First-principles data

## TaNb2HfC4 in P3m1
RPA@r2SCAN results
ΔEf: -0.20 eV/atom

## MgCd2SbClI2 in Pm
r2SCAN+SOC results
ΔEf: -0.85 eV/atom